First-principles data

Li2AgNiCl6 (space group P1) was studied in r²SCAN+U, where its distance to the next valence band of its spin equals 0.03 eV.
Y2FeGa6 (space group Fm-3m) was studied in r2SCAN meta-GGA, where its nearest neighbours (Fe–Ga) equals 2.43 Å and its nearest neighbours (Y–Ga) equals 3.07 Å.
Within r²SCAN+rVV10, TlCu₂Br₂Cl (space group Cmcm) is found to have an energy above hull of 36 meV/atom, a cohesive energy of 3.10 eV/atom, a density of 5.84 g/cm³ and a formation energy with spin-orbit coupling of -0.585 eV/atom.
Within r2SCAN meta-GGA, Sc₄AsTe₃ (space group I4/mmm) is found to have a permittivity at 633 nm (ε1) of 4.8 and a permittivity at 633 nm (ε2) of 3.5.
Tl₂CuPa₂S₆ (space group C2/m) was studied in r²SCAN+rVV10, where its magnetisation equals 0.038 T.
V₆IrGe (space group Pm-3) was studied in r2SCAN meta-GGA, where its permittivity at 633 nm (ε1) equals -5.1 and its permittivity at 633 nm (ε2) equals 34.
Tl₂CdFeF₆ (space group Immm) was studied in r²SCAN+U, where its formation energy equals -2.29 eV/atom.
Within r2SCAN meta-GGA, SrScGa₄ (space group P6/mmm) is found to have a nearest neighbours (Ga–Ga) of 2.42 Å, a nearest neighbours (Sc–Ga) of 3.04 Å and a nearest neighbours (Sr–Ga) of 3.46 Å.